Calculated properties

FeMoAs2 (space group Pmn2_1, No. 31) / GGA-PBE / total magnetic moment per atom: 0.51 μB/atom
ordered Sn0.5Si2.5C (space group Cm, No. 8) / MACE-MPA-0 (machine-learned potential) / E_form: 0.19 eV per atom
aluminum sulfide (space group R-3c, No. 167), S_i (q = 0), 30-atom cell, S-rich / SevenNet-l3i5 (machine-learned potential) / defect formation enthalpy ΔH_f: 2.43 eV
SnSi2Ge3 (space group Cm, No. 8) / DFT-LDA / computed largest eigenvalue gap in the neighborhood of the Fermi level: 0.250 eV / computed E_gap (HOMO-LUMO): 0.250 eV
MnCoSi (space group Pnma), (010) surface, 3.5 Å film / DFT-LDA / γ_surf: 2.74 J/m2
Al4As3Sb (space group Pmm2), neutral Sb interstitial, 32-atom cell / DFT-LDA / total magnetic moment per cell: 0.910 Bohr magnetons / largest local magnetic moment (spin contribution): 0.148 Bohr magnetons
ordered GaTe0.5Se0.5 (space group P6_3mc, No. 186), 2D form, 4 layers / HSE06@PBE (remark: doubtful) / conduction band minimum below the vacuum level: 4.75 eV
TiSnS4 (space group Cm, No. 8), 2D form, 3 layers / DFT-LDA / work function φ: 6.49 eV